compound & space group & theory & average DOS within approximately ±0.4 eV of the Fermi level [states/eV per atom] \\
\hline
ReSeTe & Pm & r2SCAN+rVV10 & 0.418 \\